{"compound": "pristine W(110)", "system": "ordered monolayer of the carboxylic acid C9H18O2 (R-COOH → RCOO* + ½ H2, R = octyl), 4.04 molecules per nm², 2 per cell", "method": "rev-vdW-DF2", "remark": "this kind of calculation missed its lab check; such tilts were far too large; a carboxylate has bent over, and binds through its carbon too", "mean tilt of the tails from the surface normal [degrees]": 45}
{"compound": "the reaction CH3CH* → CH2CH* + H* on Ru/Si-terminated CsCl-type RuSi(110)", "method": "rev-vdW-DF2", "C-H distance in the transition state (breaking bond) [Å]": 1.68, "magnitude of the transition state's imaginary frequency (rigid slab) [cm-1]": 670, "net Bader charge on the adsorbate in the transition state [e]": -0.89, "zero-point correction to the forward barrier [eV]": -0.11}
{"compound": "silicon dangling bond with back bonds to two oxygen atoms and one silicon atom near the interface of SiO2 with Si0.75Ge0.25(110) strained to match the silicon lattice", "system": "1.4 Å into the amorphous SiO2 from interface 1, total charge 0, reaction: Si• + H2O → Si-OH + H", "method": "RPBE", "remark": "one path at one site in one model; the released atom ends up bonded, not free; an end point may not be fully relaxed; not checked against measurements", "energy of the final state relative to the neutral dangling bond alone and H2O in the gas [eV]": -0.18}
{"compound": "oxygen vacancy with 2 incorporated hydrogen atoms near the interface of amorphous SiO2 on amorphous InGaZnO4", "system": "6.4 Å into the amorphous InGaZnO4 from interface 1", "method": "DFT (r2SCAN)", "remark": "one site in one model; the passivant doesn't stay bonded at the defect; its depth differs with its charge; this method missed its lab check", "O-H bond length (charge state +4) [Å]": 0.986, "harmonic O-H stretch wavenumber (charge state +4) [cm-1]": 3261, "anharmonic O-H stretch wavenumber (charge state +4) [cm-1]": 2914, "harmonic O-D stretch wavenumber (charge state +4) [cm-1]": 2374, "anharmonic O-D stretch wavenumber (charge state +4) [cm-1]": 2194}
{"compound": "Cu_Ti substitutional defect in amorphous Ti42Si8N50", "system": "mean over sites", "method": "PBEsol on r²SCAN geometries", "remark": "not checked against measurements; a learned potential made the glass; some hops differ from the host atom's; sites were chosen for an easy hop of the host's atom", "binding energy to a neighbouring Ti vacancy (positive if they attract) [eV]": 0.21}
{"compound": "CH3F adsorbed at the bare (0001) face of α-Al2O3", "system": "coverage 0.73 per nm², intact", "method": "RPBE-D3//r²SCAN+rVV10", "remark": "not checked against measurements", "adsorption energy (negative if bound) [eV]": -0.82}
{"compound": "amorphous In-Ga mixed oxide with a molar In-to-Ga ratio of 2:1", "system": "O atom (bonded to 1 In and 2 Ga; 3.62 Å from the defect) at interstitial H (charge -1; as a hydroxyl; nearest metals Ga at 2.4 Å, In at 2.4 Å, Ga at 2.4 Å, In at 2.7 Å and Ga at 2.7 Å)", "method": "LAK on r²SCAN geometries", "remark": "such values missed their lab check; a learned potential made the glass; the structure isn't a minimum in HSE06; metals trap two of the electrons, and in HSE06 such forms are almost never as stable as charge +1", "quadrupole coupling C_Q of ¹⁷O [MHz]": 5.64}
{"compound": "amorphous InGaZnO4 generated with a cooling rate of 270 K/ps", "system": "Ga atom (bonded to 4 O; 3.15 Å from the defect) at an O vacancy holding one H (charge -1; as H on metal; the missing O was bonded to 2 In and 1 Ga; nearest metals In at 1.8 Å, Ga at 2.1 Å, In at 2.4 Å, In at 3.5 Å and Ga at 3.5 Å)", "method": "LAK on r²SCAN geometries", "remark": "such values missed their lab check; a learned potential made the glass; it may ionize in a larger cell; metals trap two of the electrons, and in HSE06 such forms are almost never as stable as charge +1", "quadrupole coupling C_Q of ⁷¹Ga [MHz]": 29.7}
{"compound": "bare Ru(0001) surface", "system": "reaction SiMe3Cl → SiC2H6* + CH3* + Cl* (SiMe3Cl = chlorotrimethylsilane), 1.01 nm² cell", "method": "r²SCAN+rVV10", "Bader charge of the reacting Si atom at the transition state [e]": 2.69, "Bader charge of the reacting Cl atom at the transition state [e]": -0.64}
{"compound": "elementary step HCl* → Cl* + H* over the silicon-terminated (112) facet of tetragonal MoSi2 with oxygen preadsorbed at 14.5 atoms nm⁻²", "system": "1.24 nm² cell", "method": "harmonic transition-state theory on RPBE//rev-vdW-DF2", "remark": "the surface itself rearranges; the layer has a lower arrangement that the search missed; the layer rearranges into a higher form than its reference, and a lower one may exist; may include a further rebuilding of the surface", "log10 of the forward rate constant in s⁻¹ (200 °C)": 2.5, "log10 of the forward rate constant in s⁻¹ (300 °C)": 4.0, "log10 of the forward rate constant in s⁻¹ (400 °C)": 5.1}
{"compound": "layered hexagonal (held flat) Ga0.75Sc0.25N with Al on 50% of the cation sites", "system": "stress-free, one quasi-random Al24Sc12Ga12N48 cell", "method": "DFT (LDA)", "lattice constant a [Å]": 3.381, "lattice constant c [Å]": 4.297}
{"compound": "a free-standing (010) film of 6 cation layers cut from monoclinic (P21/c) HfO2", "system": "with 2 × (O added as a peroxide) on each face per 26 Å² cell", "method": "r²SCAN+rVV10", "remark": "not checked against measurements", "change from the bulk in the spacing between cation layers 1 and 2 (counted from the surface, mean of both faces) [%]": -9.4, "change from the bulk in the spacing between cation layers 2 and 3 (counted from the surface, mean of both faces) [%]": 1.7, "change from the bulk in the spacing between cation layers 3 and 4 (counted from the surface, mean of both faces) [%]": -0.7}
{"compound": "α-cristobalite SiO2(101) with 4.9 single silanols per nm²", "system": "band of the O-H stretch of weakly hydrogen-bonded OH bonded to Si (the lower in wavenumber of 2 such; one mode per cell) at the reacting site before the step Hf-O-H* + HfCl4 → Hf-O-HfCl3* + HCl (earlier: HfCl4 binds at O-H and loses Cl as HCl, then H2O replaces the grafted group's Cl with OH, releasing HCl (three times)), 1.6 nm² cell", "method": "r²SCAN+rVV10", "remark": "not checked against measurements", "infrared intensity (per cell, field normal to the surface) [km/mol]": 16}
{"compound": "atomic N adsorbed on hydroxylated anatase TiO2(001), with 4.7 terminal OH per nm²", "system": "coverage 0.78 per nm²", "method": "r²SCAN+rVV10", "remark": "not checked against measurements; the real surface's reconstruction is left out; at best metastable, as a reacted form is lower in r2SCAN+rVV10; a bond of the surface opens", "adsorption energy (negative if bound) [eV]": -1.39, "adsorption energy (against half a free N2 molecule) [eV]": 3.40}
{"compound": "dimerized Ge(100)-(2×1) surface saturated with one H atom per dimer atom", "system": "reaction PCl3 → PCl2* + Cl*, 1.28 nm² cell, gas at 10 Pa", "method": "transition-state theory on r²SCAN+rVV10", "remark": "this method missed its lab check on sticking probabilities; a lower path may exist; a structure isn't fully relaxed; other bonds change too; the product can fall back, so it assumes a further step that takes 1 s; the saddle may be that of another motion; with estimated vibrations", "log10 of the net rate per site in s⁻¹, ignoring competing reactions (150 °C)": -21.1, "log10 of the net rate per site in s⁻¹, ignoring competing reactions (250 °C)": -17.0, "log10 of the net rate per site in s⁻¹, ignoring competing reactions (350 °C)": -14.3, "log10 of the net rate per site in s⁻¹, ignoring competing reactions (450 °C)": -13.6}
{"compound": "gaseous IrO2F2⁺", "system": "singlet, cation of: difluorodioxoiridium", "method": "ωB97X-D3(BJ)", "Ir-O distance (center to ligand) [Å]": 1.647, "Ir-F distance (center to ligand) [Å]": 1.824, "F-Ir-F angle [degrees]": 82, "F-Ir-O angle [degrees]": 111, "O-Ir-O angle [degrees]": 123}
{"compound": "Ga vacancy with extra H near the interface of a-Al2O3 deposited on a-InGaZnO4", "system": "2.2 Å into the amorphous InGaZnO4 from interface 1", "method": "HISS", "remark": "one site in one model; shallow levels aren't counted; the passivant doesn't stay bonded at the defect; includes a wider rearrangement of the stack; its depth differs with its charge", "stable charge with the Fermi level at the VBM of amorphous InGaZnO4 [e]": 4, "stable charge with the Fermi level at the CBM of amorphous InGaZnO4 [e]": -2}
{"compound": "the reaction HMe-amd* → Me-amd* + H* on Si-terminated MnP-type RhSi(011) (axes b < a < c)", "system": "HMe-amd: N,N'-dimethylacetamidine, Me-amd: N,N'-dimethylacetamidinate", "method": "r²SCAN+rVV10//rev-vdW-DF2", "remark": "the same calculation in rev-vdW-DF2 missed its lab check", "activation barrier from the adsorbed reactant [eV]": 0.76, "energy of the transition state relative to the gas-phase reactant [eV]": -1.54}
{"compound": "octafluorocyclobutane adsorbed on Si(111), with one H on each top Si atom", "system": "coverage 0.87 per nm², intact", "method": "HSE06-D3//r²SCAN+rVV10", "remark": "not checked against measurements", "adsorption energy (negative if bound) [eV]": -0.22}
{"compound": "the reaction CoH(PF3)* → Co(PF3)* + H* on Al/Co-terminated CoAl(110)", "method": "r²SCAN+rVV10//rev-vdW-DF2", "remark": "this method puts whole depositions too far uphill; a ligand is bound by another atom than usual; the energy of spin polarization is rev-vdW-DF2's; the program warned about an electronic state; the slab's lower magnetic state isn't used", "reaction energy (each species adsorbed separately) [eV]": -0.07}
{"compound": "amorphous In-Ga-Zn-O (In:Ga:Zn = 1:3:2)", "system": "O atom (bonded to 1 In and 2 Ga; 3.01 Å from the defect) at an O vacancy (charge +2; the missing O was bonded to 1 In, 1 Ga and 2 Zn; nearest metals In at 2.4 Å, Zn at 2.5 Å, Zn at 2.8 Å, Ga at 3.0 Å and Ga at 3.3 Å)", "method": "DFT (r2SCAN)", "remark": "not checked against measurements; a learned potential made the glass; without the cell's charged background, about 0.2 eV higher per unit of positive charge; with the core hole its sign may differ", "initial-state O 1s binding-energy shift (relative to its element's mean in the defect-free film) [eV]": 0.10, "initial-state O 1s binding-energy shift (relative to the same atom without the defect) [eV]": 0.11}
{"compound": "amorphous Ga-Zn oxide (Ga:Zn = 1:1)", "system": "O atom (neighbours Ga at 1.86 Å (which has 5 O), Zn at 1.93 Å (4 O), Zn at 1.95 Å (5 O); 3.22 Å from the defect) at an O vacancy (charge +2; the missing O was bonded to 1 Ga and 3 Zn; nearest metals Ga at 2.5 Å, Zn at 2.6 Å, Zn at 2.7 Å, Zn at 2.8 Å and Ga at 3.6 Å)", "method": "LAK ΔSCF on r²SCAN geometries", "remark": "not checked against measurements; a learned potential made the glass; includes a lasting rearrangement of the glass; without the cell's charged background, about 0.2 eV higher per unit of positive charge", "core-level O 1s binding-energy shift (relative to its element's mean in the defect-free film) [eV]": -1.04}
{"compound": "the gas-phase reaction W(CO)5(PF3) → W(CO)4(PF3) + CO", "method": "PBE0-D3(BJ)", "remark": "this method missed its lab check", "bond dissociation enthalpy at 298 K [kJ/mol]": 203.5, "reaction entropy at 298 K and 1 bar [J/(mol K)]": 143}
{"compound": "CCCHCO on the (111) surface of copper", "method": "RPBE//rev-vdW-DF2", "remark": "the same calculation in rev-vdW-DF2 missed its lab check", "formation energy (against CH4(g), H2O(g) and H2(g)) [eV]": 9.09}